First-principles data

amorphous InGaZnO4 of low density (5.53 g/cm³), Zn atom (neighbours O at 1.82, 1.84 and 2.01 Å; nearest metal Zn at 2.90 Å; 2.44 Å from the defect) at an O vacancy (charge +2; the missing O was bonded to 2 Ga and 2 Zn; nearest metals Zn at 2.1 Å, Ga at 2.3 Å, Ga at 2.4 Å, Zn at 2.4 Å and Ga at 2.9 Å) by r2SCAN (remark: not checked against measurements; a learned potential made the glass; without the cell's charged background, about 0.2 eV higher per unit of positive charge; with the core hole its sign may differ) → initial-state zinc 1s core-electron binding energy minus its mean value in the film without defects 0.91 eV, ΔEB(Zn 1s, initial state) with respect to the same site in the defect-free cell 1.53 eV
Ag in place of one Al atom in the top plane of the Al(111) surface by rev-vdW-DF2 → height h of Ag above the top atoms of the bare surface 0.00 Å, Ag off-centering distance 0.01 Å, closest silver–aluminum contact distance 2.85 Å, atoms-in-molecules (AIM) charge of silver -0.86 e, max. host atom displacement 0.06 Å
gas-phase bond fission of RuF(NH2) yielding Ru(NH2) + F by r2SCAN-D4//ωB97X-D3(BJ) (remark: not checked against measurements) → ΔE_diss(0 K) 5.17 eV
otherwise H-covered Si(001)-2×1, with its top three layers of Ge, reaction Cl* + H* → HCl(g) (recombinative desorption) at neighbouring atoms of two dimers in one row (Ge-Cl and Ge-H), 2.36 nm² cell by transition-state theory on r2SCAN+rVV10 (remark: this method missed its lab check on barriers; the saddle may be that of another motion) → log10 of the rate coefficient for crossing the barrier, in s⁻¹, at 400 °C -3.4, log10 of the rate coefficient for crossing the barrier, in s⁻¹, at 600 °C 0.9, log10 of the rate coefficient for crossing the barrier, in s⁻¹, at 800 °C 3.5, log10 of the rate coefficient for crossing the barrier, in s⁻¹, at 1000 °C 5.3
YAl3N4 (Cm), B on Al's site, an ordered alloy, on the 2a site with 4 N neighbours at a mean 1.92 Å by r2SCAN with HSE06 band edges + a polaron self-interaction correction (remark: the host's gap may be too narrow) → (+1/0) donor level above the valence band 0.82 eV, (+1/0) donor level below the conduction band 2.89 eV
TiO2 (anatase) with mixed substitutional and interstitial Mg doping (1 in place of Ti and 1 interstitial per 16 f.u.), lowest arrangement found, stress-free, space group Pmm2, the ideal anatase cell's axes a ≤ b by PBEsol (remark: not checked against measurements; the cell is polar, so this may be a frozen ferroelectric's response; includes local shifts around the defects) → polarization estimated from nominal ionic charges 2.8 μC cm⁻²
solid Yb(bipy)(S2CNEt2)3, molecular crystal, space group P21/c, 4 formula units per primitive cell by r2SCAN+rVV10//rev-vdW-DF2 (remark: the same calculation in rev-vdW-DF2 missed its lab check on differences between like compounds) → E_sub (no ZPE or thermal corrections) 272.3 kJ mol⁻¹, molar enthalpy of sublimation at T = 298 K, taken as the electronic sublimation energy minus 2RT 267.3 kJ mol⁻¹
one bismuth atom on an unsupported 1H-WSe2 monolayer with two neighbouring columns of selenium removed by HSE06+rVV10 on r2SCAN+rVV10 geometries (remark: not checked against measurements; leaving the opening costs more) → activation energy for penetration of the sheet from the site where it lands 1.90 eV